Calculated properties

Zr2FePd (P4/mmm, no. 123), (110) face, 6.8-Å-thick slab
functional: r²SCAN
E_surf: 1.67 J/m2

Fr2SnI4 (I4/mmm), (100) surface, 12.3 Å film
functional: PET-MAD-S 1.6 (machine-learned potential)
E_surf: 0.13 J/m2

SrBiNO5 (P1, no. 1), Sb substitutional on Bi (SbBi), 1/4 substitution
functional: PBEsol+D3(BJ)
remark: doubtful: it includes the strain energy of another functional's geometry
substitutional energy: -0.29 eV

La2CrNiO6 (R-3, no. 148)
functional: r²SCAN
ΔHf: -2.86 eV atom⁻¹